DFT results

low-density amorphous InGaZnO<sub>4</sub> (5.53 g/cm³), In atom (neighbours O at 2.13, 2.13, 2.17, 2.19, 2.24 and 2.25 Å; nearest metal Ga at 3.10 Å; 5.23 Å from the defect) at an O vacancy (charge +1; the missing O was bonded to 1 In, 1 Ga and 1 Zn; nearest metals In at 2.3 Å, Zn at 2.3 Å, Ga at 2.6 Å, Zn at 3.2 Å and Zn at 3.4 Å) / HSE06 on r2SCAN geometries (remark: not checked against measurements; a learned potential made the glass; it may ionize in a larger cell; this method's Ga and In couplings were 30 to 70% too small in two measured radicals; the isotropic part lacks core polarization) / a<sub>iso</sub>(¹¹⁵In): 96.1 MHz / principal ¹¹⁵In hyperfine coupling constant of least magnitude: 95.4 MHz / second-strongest principal hyperfine coupling to the indium-115 nucleus: 95.8 MHz / principal value of A(¹¹⁵In) with the largest magnitude: 97.2 MHz